DFT results

We ran harmonic transition-state theory on r2SCAN+rVV10//rev-vdW-DF2 on the elementary step SiH_ad → H_ad + Si_ad on the Mo(110) surface in the presence of 7.1 coadsorbed SiCl per nm² (lateral cell area: 1.12 nm²) (remark: the same calculation in rev-vdW-DF2 missed its lab check on clean surfaces' barriers; the barrier may be far too high, as the top wasn't joined to the reactant; no saddle, as the path falls straight to the products) and found that its log10 of the forward rate constant in s⁻¹ at 200 °C is -7.2, its log10 of the forward rate constant in s⁻¹ at 300 °C is -3.7, its log10 of the forward rate constant in s⁻¹ at 400 °C is -1.2 and its log10 of the site-normalized backward rate constant in s⁻¹ at unit coverages, 300 °C is 3.0.
We ran transition-state theory on optB88-vdW//r2SCAN+rVV10 on (dimethylamino)dimethyl(octyl)silane adsorbed on amorphous Al2O3 with 7.2 OH per nm² (2.22 nm² cell) (remark: not checked against measurements; crowded by its periodic images; one patch of a glass that a learned potential made; the slab has a lower form) and found that its activation energy of non-dissociative desorption at 250 °C (Arrhenius) is 1.84 eV, its log10(k_des/s⁻¹) for molecular desorption at 150 °C is 0.7, its log10(k_des/s⁻¹) for molecular desorption at 250 °C is 4.9, its log10(k_des/s⁻¹) for molecular desorption at 350 °C is 7.7 and its log10(k_des/s⁻¹) for molecular desorption at 450 °C is 9.7.
When the elementary step CH3CH2CH2CH* + * → CH3CH2CH2C* + H* on Ir(111) is calculated with RPBE//rev-vdW-DF2 (remark: not checked against measurements), the surface reaction energy ΔE, each adsorbate in its own cell is -0.95 eV.
When an O atom (bonded to 3 In; 3.08 Å from the defect) at an O vacancy holding one H (charge -1; as H on metal; the missing O was bonded to 3 In; nearest metals In at 1.4 Å, In at 1.9 Å, In at 2.3 Å, In at 3.1 Å and In at 3.8 Å) in amorphous In2O3 (a-In2O3) is calculated with r2SCAN (remark: not checked against measurements; a learned potential made the glass; metals trap two of the electrons, and in HSE06 such forms are almost never as stable as charge +1; without the cell's charged background, about 0.2 eV higher per unit of positive charge; with the core hole its sign may differ), the initial-state O 1s binding energy relative to the average for oxygen in the defect-free film is -0.64 eV and the initial-state O 1s core-level binding energy shift relative to the same atom in the defect-free structure is -0.03 eV.